Simulation summary

gas-phase reaction GaH2Cl → GaH + HCl by ωB97M-V//PBE0-D3(BJ) (remark: not checked against measurements) → enthalpy of reaction at 298 K 177.5 kJ/mol, free energy change ΔG for the reaction at 298 K, 1 bar 141 kJ/mol, free energy change ΔG for the reaction at 500 K, 1 bar 116 kJ/mol, free energy change ΔG for the reaction at 700 K, 1 bar 92 kJ/mol
gas-phase oxidative addition of CH3OH to Ru(CO)4 to form RuH(CH3O)(CO)4 by CCSD(T)//ωB97X-D3(BJ) (remark: the same calculation in ωB97M-V missed its lab check on transition metals' reaction enthalpies) → ΔH_rxn at 298 K -39.4 kJ/mol
the gas-phase reaction PtF2 → PtF + F by rev-vdW-DF2//PBE0-D3(BJ) (remark: not checked against measurements; spin-orbit coupling is treated only roughly) → enthalpy of reaction at 298 K 488.0 kJ/mol
gas-phase reaction RuH2(PF3)4 → Ru(PF3)4 + H2 by r2SCAN-D4//PBE0-D3(BJ) (remark: not checked against measurements) → enthalpy of reaction at 298 K 151.4 kJ/mol
gas-phase reaction Mg(nPr)2 → MgH(nPr) + propene by CCSD(T)//PBE0-D3(BJ) (remark: not checked against measurements) → enthalpy of reaction at 298 K 88.5 kJ/mol
gas-phase abstraction Co(tmeda)Cl2 + SiH3 → Co(tmeda)Cl + SiH3Cl, tmeda: tetramethylethylenediamine by PW6B95-D3(BJ)//ωB97X-D3(BJ) (remark: the same calculation in ωB97M-V missed its lab check on transition metals' reaction enthalpies) → ΔH_rxn at 298 K -43.0 kJ/mol
homogeneous gas reaction WCl5 + H → WCl4 + HCl (abstraction by H) by ωB97M-V//ωB97X-D3(BJ) (remark: this method missed its lab check on transition metals' reaction enthalpies; strong spin-orbit coupling is left out) → ΔH_rxn at 298 K -185.1 kJ/mol, reaction free energy ΔG at 100 °C and 1 bar -201.9 kJ/mol, reaction free energy ΔG at 200 °C and 1 bar -205.6 kJ/mol, reaction free energy ΔG at 300 °C and 1 bar -209.0 kJ/mol, reaction free energy ΔG at 400 °C and 1 bar -212.0 kJ/mol
gas-phase reaction EtCpH → EtCp + H, EtCpH: 1-ethylcyclopentadiene by ωB97M-V//PBE0-D3(BJ) (remark: not checked against measurements) → enthalpy of reaction at 298 K 335.3 kJ/mol
gas-phase silylation Rh(CH2CHCHCH2)Cp + SiH4 → Rh(CH2CHCHCH2)(SiH3) + CpH by CCSD(T)//ωB97X-D3(BJ) (remark: not checked against measurements) → ΔH_rxn at 298 K 195.9 kJ/mol
gas-phase reaction C2H6 → C2H5 + H by CCSD(T)//PBE0-D3(BJ) (remark: not checked against measurements) → enthalpy of reaction at 298 K 421.8 kJ/mol
ligand-exchange pathway from TiCl4 + AlH(CH3)2 to TiHCl3 + Al(CH3)2Cl in the gas phase by PW6B95-D3(BJ)//ωB97X-D3(BJ) (remark: not checked against measurements) → ΔH_rxn at 298 K 0.9 kJ/mol
gas-phase reaction BH3 + H2S → BH2(SH) + H2 by ωB97M-V//PBE0-D3(BJ) (remark: not checked against measurements) → enthalpy of reaction at 298 K -86.9 kJ/mol, free energy change ΔG for the reaction at 298 K, 1 bar -81 kJ/mol, free energy change ΔG for the reaction at 500 K, 1 bar -78 kJ/mol, free energy change ΔG for the reaction at 700 K, 1 bar -76 kJ/mol